α-Al2O3 in R-3c, Mg_Al-Zn_Al pair, charge -1, spin 1/2, about C1 symmetry, nucleus: O with 3 Al at 1.82 to 1.92 Å and 1 Zn at 1.95 Å, 2.66 Å from the atom with the most spin | r2SCAN on HSE06 geometries (remark: HSE06, which gave the structure, may spread the hole too far) | eQV_zz/h at the ¹⁷O nucleus 2.34 MHz | site spin magnetisation (Voronoi-cell integration) 0.037 electrons
ferroelectric orthorhombic HfO2, Al_Hf-N_O pair, charge +3, spin 1/2, on the O site with 3 Hf at a mean 2.10 Å, about C1 symmetry, nucleus: O with 1 N at 1.35 Å and 2 Hf at 2.21 to 2.29 Å, 1.35 Å from the atom with the most spin | r2SCAN on HSE06 geometries (remark: the electron may be partly the host's own) | eQV_zz/h at the ¹⁷O nucleus -12.9 MHz | site spin magnetisation (Voronoi-cell integration) 0.122 electrons
monoclinic ZrO2 in P21/c, Ca on Zr's site next to Cl on O's site, charge 0, spin 1/2, on the O site with 3 Zr at a mean 2.09 Å, about C1 symmetry, nucleus: O with 3 Zr at 2.06 to 2.18 Å, 2.44 Å from the atom with the most spin | HSE06 hybrid DFT (remark: this charge is never the stable one; the sign means little, as η is near 1) | eQV_zz/h at the ¹⁷O nucleus -1.43 MHz | ηQ 0.93
hafnon (HfSiO4), Si_Hf-H_i pair, charge +2, spin 1/2, about C1 symmetry, nucleus: O with 1 Si at 1.58 Å, 1 H at 1.81 Å and 1 Hf at 2.10 Å, 2.55 Å from the atom with the most spin | r2SCAN on HSE06 geometries | eQV_zz/h at the ¹⁷O nucleus -2.54 MHz | site spin magnetisation (Voronoi-cell integration) 0.092 electrons
ZrHfO4 in Pc, Al_Zr-La_Hf pair, polar orthorhombic phase, Hf and Zr in alternate (001) planes, charge -1, spin 1/2, about C1 symmetry, nucleus: O with 1 Al at 1.88 Å, 1 Hf at 2.11 Å, 1 O at 2.11 Å and 1 La at 2.49 Å, with the most spin | r2SCAN on HSE06 geometries (remark: this charge is never the stable one) | eQV_zz/h at the ¹⁷O nucleus -6.98 MHz | site spin magnetisation (Voronoi-cell integration) 0.466 electrons
ZrSiO4 in I41/amd, Al on Si's site next to interstitial H, charge -1, spin 1/2, about C1 symmetry, nucleus: O with 1 Si at 1.61 Å and 2 Zr at 2.17 to 2.19 Å, 2.17 Å from the atom with the most spin | HSE06 hybrid DFT (remark: this charge is never the stable one; the sign means little, as η is near 1) | eQV_zz/h at the ¹⁷O nucleus -2.78 MHz | ηQ 0.92
α-quartz SiO2, Os_Si defect, charge -1, spin 3/2, about C2 symmetry, nucleus: O with 1 Si at 1.60 Å and 1 Os at 1.94 Å, 1.94 Å from the atom with the most spin, mean of 2 alike | PBEsol on HSE06 geometries (remark: the sign means little, as η is near 1) | eQV_zz/h at the ¹⁷O nucleus -3.65 MHz